At the HSE06 on r²SCAN+rVV10 geometries level, In-doped wurtzite AlN with In on 8.33% of cation sites (stress-free, one quasi-random Al44In4N48 cell) (remark: this method missed its lab check) shows a calculated energy gap (counting any defect levels) of 4.79 eV.